4H-SiC [P63mc], vacancy–S defect pair (v(Si)–S(C)), 4H polytype, charge -1, spin 1/2, on the hexagonal site of C and the quasi-cubic site of Si, about C1 symmetry, nucleus: Si with 4 C at 1.84 to 1.91 Å, 1.84 Å from the atom with the most spin by DFT-HSE06 (remark: the isotropic part lacks core polarization) → isotropic ²⁹Si hyperfine coupling a 34.1 MHz, axial ²⁹Si hyperfine coupling b (A∥ = a + 2b) 0.65 MHz